crystal & space group & case & functional & remark & result \\
\hline
RbAg$_{2}$Cl$_{3}$(010) surface & Immm, no. 71 & 8.2 Å film & HSEsol & - & EA 3.08 eV \\
NiGaSi$_{2}$O$_{6}$ & R3, no. 146 & - & optB86b-vdW+SOC & - & magnetic moment 0.12 μ_B/atom \\
Sc6Ga2N & Fm-3m & (111) surface, 20.1 Å film & HSEsol & - & electron work function 3.89 eV \\
Y$_{3}$Ge$_{2}$Si$_{2}$ & C2/m, no. 12 & - & vdW-DF3-opt1 & doubtful: it includes the strain energy of another functional's geometry & formation enthalpy -0.82 eV atom⁻¹ \\